crystal; symmetry; case; measured; functional; remark; result
orthorhombic CsNb₂S₄; Pnnm; -; -; r²SCAN+rVV10; -; "spin polarization of the current (negative for minority spin) 0.00 %; √⟨v_F²⟩ 3.32 10⁵ m/s; ω_p,min over all directions 0.16 eV; resistivity × mean free path (ρλ) 37.9 10⁻¹⁶ Ω m²; ρ_0λ along the optimal transport axis 23.3 10⁻¹⁶ Ω m²; plasma frequency along the a axis 2.68 eV"
monoclinic Co₃Ni₈; C2/m; gap: HSE06; -; PBEsol, with independent particles; -; "thickness needed to block 193 nm light to OD 3 51 nm; 193 nm refractive index (RI) of the film 1.29; film extinction coefficient at 193 nm 2.17"
Fe5Al6; Immm; -; -; DFT (r2SCAN); -; "α_sol (flat surface) 45 %; visible light transmittance of a film 10 nm thick 27 %; plasmonic quality factor −ε_1/ε_2 at 633 nm 0.05; reflectance at 633 nm 54 %; redness minus yellowness (a* − b*) -4.5"
tetragonal Nb₃P₂; P4/m; -; -; r²SCAN+rVV10; -; "rigidity modulus 113 GPa; tensile modulus 286 GPa"
monoclinic CrTi₂Se₄; C2/m; -; -; DFT (r2SCAN); -; B_0 66 GPa
rhombohedral strontium subnitride; R3̄m; -; density 3.547 g/cm³ (X-ray); vdW-DF-cx; -; "ρ_calc 3.66 g cm⁻³; ΔE vs. competing phases -90 meV/atom; density of states at the Fermi energy 0.33 per eV per atom"
orthorhombic TaRu₂; Pnma; (112) facet; -; r²SCAN+rVV10; -; work function 4.23 eV
cubic PtSbS; P2₁3; compare: mixture; -; RPBE; -; "volume calculated with the RPBE functional 21.11 Å³ per atom; formation energy computed using the RPBE functional -0.334 eV per atom"
monoclinic Cd₃Te₂Se; Cc; -; -; Boltzmann equation in r²SCAN; -; "relative coherence contribution to the lattice thermal conductivity at 300 K (BTE, r2SCAN) 4.00 %; ratio of maximum to minimum directional lattice thermal conductivity at 300 K from the Boltzmann transport equation with the r2SCAN functional 1.14; lowest principal lattice thermal conductivity at 300 K from the phonon Boltzmann equation with r2SCAN force constants 3.78 W/(m·K); mean ratio of phonon line width to phonon frequency at 300 K (DFT-BTE, r2SCAN) 2.90 %; mean phonon thermal conductivity at 300 K calculated with the r2SCAN functional 4.06 W/(m·K)"
CeThN2; R-3m; -; -; DFT (r2SCAN); the magnetic order is undecided; net spin moment 0.00 μB/atom
Pr3As2S; Immm; -; -; DFT (r2SCAN); 4f moments left out; net spin moment 0.00 μB/atom
orthorhombic ZrSnO₄; Cmmm; (110) facet; -; DFT (r2SCAN); -; surface energy per unit area 1.37 J/m2
rhombohedral HfZr₃N₄; R3̄m; -; -; r²SCAN with the coupling to phonons; -; linear specific heat coefficient at the r2SCAN level 10.86 mJ/(mol K²)
triclinic Cu₂Mg₃O₂(AsO₄)₂; P1̄; -; -; r²SCAN+U; -; net spin moment 0.00 μB/atom
stibioclaudetite (SbAsO₃); -; -; -; r²SCAN+rVV10; -; "rigidity modulus 19 GPa; tensile modulus 45 GPa"
monoclinic Y₅TeS₅; C2/m; -; -; DFT (r2SCAN); -; net spin moment 0.00 μB/atom
hexagonal YMn₆Sn₄Ge₂; P6/mmm; -; -; DFT (r2SCAN); -; B_0 66 GPa
monoclinic Bi₃Se₂S₂; C2/m; -; -; r²SCAN+rVV10; -; "plasma frequency along the a axis 1.99 eV; plasma frequency along the b axis 4.47 eV; plasma frequency along the c axis 1.48 eV; largest principal plasma frequency 4.47 eV"
tetragonal AgIn₃P₂Se₂; P4̄m2; -; -; r²SCAN+rVV10; -; highest principal lattice thermal conductivity (LTC) at 300 K from an r2SCAN phonon BTE calculation 2.12 W/(m·K)
YRh6P4; P-6; -; -; DFT (r2SCAN); -; "lowest optical phonon frequency at Γ 84 1/cm; maximum phonon frequency ω_max at the Gamma point (no NAC) 436 1/cm"
tetragonal Ag₂CdO₄; I4₁/amd; -; -; r²SCANh; -; theoretical bandgap 1.69 eV
trigonal InSiTe₃; P3̄1m; -; -; AMSET (on r²SCAN's bands); -; "electron drift mobility in the photodiode 90.1 cm²/Vs; μ_p in the photodiode 123.4 cm²/Vs"
MgGa2SiN4; Pmn21; temperature: 300; -; Boltzmann equation in the hybrid HSE06; -; "orientationally averaged κ_ph at T = 300 K from the BTE with HSE06 force constants 77.73 W/(m·K); phonon thermal conductivity κ_ph at 300 K in the direction of poorest heat conduction, calculated with HSE06 72.86 W/(m·K); lattice thermal conductivity anisotropy ratio κ_max/κ_min at 300 K (BTE, HSE06) 1.13; phonon ⟨Γ/ω⟩ at 300 K (HSE06, BTE) 0.41 %; relative coherence contribution to the lattice thermal conductivity at 300 K (BTE, HSE06) 0.23 %"
pyrite-type germania; -; -; -; r²SCAN+rVV10; -; net spin moment 0.00 μB/atom
BiScO3; R3c; -; -; Boltzmann equation in r²SCAN; -; "relative coherence contribution to the lattice thermal conductivity at 300 K (BTE, r2SCAN) 14.92 %; ratio of maximum to minimum directional lattice thermal conductivity at 300 K from the Boltzmann transport equation with the r2SCAN functional 1.07; lowest principal lattice thermal conductivity at 300 K from the phonon Boltzmann equation with r2SCAN force constants 3.28 W/(m·K); mean ratio of phonon line width to phonon frequency at 300 K (DFT-BTE, r2SCAN) 4.48 %; mean phonon thermal conductivity at 300 K calculated with the r2SCAN functional 3.36 W/(m·K)"
trigonal TaNb₂VTe₈; P3̄m1; (0001) facet; -; DFT (r2SCAN); -; surface energy per unit area 0.05 J/m2
Sr3CaO4; Cmmm; -; -; hybrid DFT (HSE06); -; "theoretical lowest direct bandgap 4.84 eV; theoretical band gap including spin-orbit coupling 4.78 eV"
monazite-type yttrium phosphate; -; -; -; DFT (r2SCAN); with a line 96% as strong at 1002 cm⁻¹; strongest IR peak position (770–1250 cm⁻¹) 1034 1/cm
orthorhombic SrAg₄Si₂; Cmmm; -; -; DFT (r2SCAN); -; "rigidity modulus 36 GPa; tensile modulus 94 GPa"
monoclinic protactinium pentachloride; C2/c; (010) facet; -; r²SCAN+rVV10; -; surface energy per unit area 0.10 J/m2
antiperovskite manganese copper nitride; Pm3̄m; -; -; DFT (r2SCAN); -; atomic volume 12.2 Å³ per atom
orthorhombic Pu₂AlSi₂; Immm; -; -; DFT (r2SCAN); the magnetic order is undecided; net spin moment 2.20 μB/atom